{"formula": "guanajuatite (bismuth(III) selenide)", "case": "(1 0 0) surface, outermost layer Se, subsurface Bi, from the bulk band edges", "xc": "r2SCAN+rVV10", "electron affinity [eV]": 4.23}
{"formula": "CaSi2B2O8", "sg": "Pnma", "case": "(100) surface, ending in O over 2 B, 2 O and 2 O, from the bulk band edges", "xc": "HSE", "electron affinity [eV]": 0.47}
{"formula": "Cu2HgSnTe4", "sg": "I-42m", "case": "(112) surface, ending in Cu2HgSn over 2 Te", "xc": "r2SCAN+rVV10", "work function [eV]": 4.38}
{"formula": "PrMgPt(0001) slab", "sg": "P-62m, #189", "case": "outermost layer Pr3Pt, subsurface Mg3Pt2 and, on the other side, outermost layer Mg3Pt2, subsurface Pr3Pt", "xc": "r²SCAN", "mean surface energy [J/m²]": 1.12, "mean tensile surface stress averaged over directions [N/m]": 1.0}
{"formula": "Zn2SnO4", "sg": "P4122", "case": "Ho on Zn's site, site 4c at 0.25 0.25 0.38, in the growth that favours it most", "xc": "r2SCAN with HSE06 band edges", "formation energy with Fermi level in mid gap [eV]": -0.19}
{"formula": "Cu6Zn3Sn3Se4S8", "sg": "Cm, #8", "case": "Li atom occupying a Zn lattice site (Li_Zn), site 2a at 0.84 0 0.17", "xc": "HSE", "transition level above valence band (0/-1) [eV]": 0.05, "transition level below conduction band (0/-1) [eV]": 0.88}
{"formula": "beta-gadolinium dihydride(1 1 1) slab", "case": "outermost layer H, subsurface Gd", "xc": "r²SCAN", "outer atoms move out from slab middle (H) [Å]": 0.06}
{"formula": "C6H8Cl2CuN2(2 0 -1) slab", "sg": "C2/m, #12", "case": "outermost layer Cl, subsurface 2 H, from the bulk band edges", "xc": "r2SCAN+rVV10", "electron affinity [eV]": 5.61}
{"formula": "Sc2MgZr", "sg": "P4/mmm", "case": "(001) surface, ending in Mg over Sc and, on the other side, ending in Sc over Zr", "xc": "r²SCAN", "mean surface energy [J/m²]": 1.01, "mean tensile surface stress averaged over directions [N/m]": 0.6}
{"formula": "Gd2Si0.75Ge0.25O5", "sg": "P2_1/c, #14", "case": "substitutionally disordered alloy", "xc": "r²SCAN", "mixing energy [meV/atom]": 3.7, "interaction parameter [eV per shared site]": 0.159, "net spin moment [μB/atom]": 0.00, "density [g/cm³]": 6.85, "volume above Vegard's law [%]": 0.0}
{"formula": "delafossite AgInO2", "sg": "R-3m", "case": "F on O's site, in equilibrium with the phases into which the crystal would decompose", "xc": "r2SCAN with HSE06 band edges", "formation energy with Fermi level in mid gap [eV]": 0.62}
{"formula": "TbRuB2(1 0 0) slab", "sg": "Pnma, #62", "case": "outermost layer Ru, subsurface 2 B", "xc": "r²SCAN", "outer atoms move out from slab middle (Ru) [Å]": -0.20}
{"formula": "orthorhombic zinc monoarsenide(0 0 1) slab", "case": "outermost layer Zn, subsurface As", "xc": "r²SCAN", "surface energy [J/m²]": 0.54}
{"formula": "CaWO4", "sg": "I41/amd", "case": "(100) surface, ending in O over CaWO2, from the bulk band edges", "xc": "r²SCAN", "ionization energy [eV]": 8.19}
{"formula": "calcium fluoride", "sg": "Fm-3m, #225", "case": "Y-Y pair (Y_Ca–Y_Ca)", "xc": "HSE", "remark": "the host may rearrange around Y_Ca–Y_Ca(-1)", "net spin moment (charge -1) [μB]": 1}
{"formula": "silicon diphosphide", "sg": "Pnma, #62", "xc": "HSE", "calculated layer band gap [eV]": 2.24}
{"formula": "PdB2O4", "sg": "I-42d, #122", "case": "Pd vacancy defect (v_Pd), site 4a at 0 0 0", "xc": "r2SCAN with HSE06 band edges", "remark": "further charges may be stable", "unpaired electrons (charge -1)": 1, "unpaired electrons (charge -2)": 0.00}
{"formula": "Ta3Ru5B2(1 0 0) slab", "sg": "P4/mbm, #127", "case": "outermost layer B, subsurface Ru", "xc": "r²SCAN", "work function [eV]": 4.71}
{"formula": "bismuth tribromide", "sg": "C2/m, #12", "xc": "HSE", "calculated layer band gap [eV]": 3.78}
{"formula": "TaPt2(1 0 0) slab", "sg": "Cmcm, #63", "case": "outermost layer Pt, subsurface Ta", "xc": "r²SCAN", "work function [eV]": 5.40}
{"formula": "TbErAg2Se4", "sg": "Cmm2, #35", "case": "Tb vacancy defect (v_Tb)", "xc": "r2SCAN with HSE06 band edges", "remark": "further charges may be stable; 4f levels left out", "transition level above valence band (+1/-2) [eV]": 0.11, "transition level below conduction band (+1/-2) [eV]": 1.71, "transition level above valence band (-2/-3) [eV]": 0.25, "transition level below conduction band (-2/-3) [eV]": 1.57}
{"formula": "InAlSb2", "sg": "R3m", "case": "Sb on Al's site", "xc": "r2SCAN+rVV10 with HSE06 band edges", "unpaired electrons (charge +2)": 0.00, "unpaired electrons (charge +1)": 1, "unpaired electrons (charge 0)": 0.00}
{"formula": "zinc telluride", "case": "interstitial Zn (Zn_i)", "xc": "r2SCAN+rVV10 with HSE06 band edges", "transition level above valence band (+2/+1) [eV]": 0.97, "transition level below conduction band (+2/+1) [eV]": 1.35, "transition level above valence band (+1/0) [eV]": 1.19, "transition level below conduction band (+1/0) [eV]": 1.13}
{"formula": "GaAl3Sb4", "sg": "P-43m, #215", "case": "antisite Sb on the Al sublattice (Sb_Al), in the growth that favours it most", "xc": "r2SCAN+rVV10 with HSE06 band edges", "formation energy with Fermi level at valence band top (charge +2) [eV]": 0.36, "formation energy with Fermi level at valence band top (charge +1) [eV]": 0.83, "formation energy with Fermi level at valence band top (charge 0) [eV]": 1.69, "formation energy with Fermi level at valence band top (charge -1) [eV]": 3.18}
{"formula": "tetragonal STO", "sg": "I4/mcm, #140", "case": "Nb atom occupying a Ti lattice site (Nb_Ti)", "xc": "DD-RSH-CAM", "remark": "further charges may be stable; By its imaginary polar vibration the perfect crystal would distort at 0 K, and these numbers are for the undistorted form", "transition level above valence band (+1/0) [eV]": 4.31, "transition level below conduction band (+1/0) [eV]": 0.00}
{"formula": "Dy2CuGe6(1 0 0) slab", "sg": "Amm2, #38", "case": "outermost layer CuGe4, subsurface Dy2Ge2 and, on the other side, outermost layer Dy2Ge2, subsurface CuGe4", "xc": "r²SCAN", "mean surface energy [J/m²]": 1.18, "mean tensile surface stress averaged over directions [N/m]": 0.9}
{"formula": "Mg4MnO5(2 0 1) slab", "sg": "C2/m, #12", "case": "outermost layer a half-occupied layer of Mn, subsurface O", "xc": "r2SCAN+U", "surface energy [J/m²]": 1.43}
{"formula": "AgCr2Te4(1 1 1) slab", "sg": "Fd-3m, #227", "case": "outermost layer a half-occupied layer of Cr, subsurface Ag", "xc": "r2SCAN+rVV10", "outer atoms move out from slab middle (Cr) [Å]": -0.36}
{"formula": "C4H4O2N2", "sg": "P-1, #2", "xc": "r2SCAN+rVV10", "formation energy [eV per atom]": -0.32}
{"formula": "Ta3AlC2", "sg": "P6_3/mmc, #194", "case": "dilute-limit Si incorporation", "xc": "r²SCAN", "remark": "it replaces Al", "heat of solution at saturation [eV]": 0.52, "change of volume [Å³ per solute atom]": -2.8}
{"formula": "BaCu6Ge2S8", "sg": "Pbcm, #57", "case": "Sb atom occupying a Ge lattice site (Sb_Ge), site 4c at 0.01 0.25 0", "xc": "HSE", "remark": "further charges may be stable", "transition level above valence band (+1/-1) [eV]": 0.98, "transition level below conduction band (+1/-1) [eV]": 1.11}
{"formula": "BaZn(BO3)F(11-22) slab", "sg": "P-6, #174", "case": "outermost layer O, subsurface O and BaZnBF, from the bulk band edges", "xc": "HSE", "electron affinity [eV]": 1.31}